Computed values

beta-gallium oxide, osmium-on-gallium substitution (Os_Ga), charge +2, spin 3/2, on the Ga site with 6 O at a mean 2.00 Å, about Cs symmetry, nucleus: Ga with 6 O at 1.90 to 2.19 Å, 3.14 Å from the atom with the most spin, mean of 2 alike by r2SCAN on HSE06 geometries (remark: the sign means little, as η is near 1) => ⁶⁹Ga quadrupolar coupling constant C_Q -14.4 MHz
wurtzite gallium nitride, sulfur-on-nitrogen substitution next to a cadmium-on-gallium substitution (S_N–Cd_Ga), charge +1, spin 1/2, about C1 symmetry, nucleus: Ga with 4 N at 1.93 to 1.95 Å, 1.95 Å from the atom with the most spin, the lower in isotropic coupling's size of 2 such by r2SCAN on HSE06 geometries => ⁶⁹Ga quadrupolar coupling constant C_Q 9.09 MHz, Voronoi atomic spin population ρ -0.003 electrons